Calculated properties

| compound | case | theory | remark | lowest resonant phonon-scattering frequency (sharp or broad, from the scattering phase shifts) [THz] |
|---|---|---|---|---|
| diamond (C) | silver on a lattice site, neutral charge state, spin magnetic moment 3 μ_B | HSE06 (partly with r2SCAN force constants) + T-matrix | not checked against measurements; leaves out scattering by the defect's spin or reorientation; from a small supercell, whose images affect the defect strongly | 5.3 |